DFT results

At the RPA+rSE@PBEsol//r2SCAN+rVV10 level, Mo(CO)6 adsorbed on α-cristobalite SiO2(101) with 4.9 Si-CH3 per nm² (coverage 0.61 per nm², intact) (remark: not checked against measurements) shows an adsorption energy (negative if bound) of -0.37 eV.
At the HSE06 ΔSCF on r2SCAN geometries level, an O atom (of a hydroxyl; neighbours Zn at 1.98 Å (which has 4 O), Ga at 2.04 Å (5 O); H at 0.970 Å; 0.97 Å from the defect) at interstitial H (charge -1; as a hydroxyl; nearest metals Zn at 2.4 Å, Zn at 2.4 Å, Zn at 2.5 Å, Ga at 2.6 Å and Zn at 2.8 Å) in amorphous gallium zinc oxide with an atomic Ga:Zn ratio of 1:5 (remark: a learned potential made the glass; metals trap two of the electrons, and in HSE06 such forms are almost never as stable as charge +1; without the cell's charged background, about 0.2 eV higher per unit of positive charge) shows a core-level O 1s binding-energy shift (relative to its element's mean in the defect-free film) of 1.02 eV.